According to transition-state theory on ωB97M-V//r2SCAN+rVV10, the reaction SiMe3(NMe2) → SiMe3* + NMe2* (opening one of the surface's Si-O bonds; SiMe3(NMe2) = (dimethylamino)trimethylsilane) on amorphous SiO2 with 4.1 Si-CH3 per nm² (1.45 nm² cell, gas at 10 Pa) (remark: r2SCAN+rVV10 missed its lab check on sticking probabilities; a higher saddle may lie on the way; an unconfirmed saddle; may include the release of crowding strain; one patch of a glass that a learned potential made; the product can fall back, so it assumes a further step that takes 1 s; the slab may have a lower form; with estimated vibrations) has a log10(net TOF / s⁻¹) at 150 °C, without competing reactions of -24.7, a log10(net TOF / s⁻¹) at 250 °C, without competing reactions of -22.9, a log10(net TOF / s⁻¹) at 350 °C, without competing reactions of -21.7 and a log10(net TOF / s⁻¹) at 450 °C, without competing reactions of -20.7.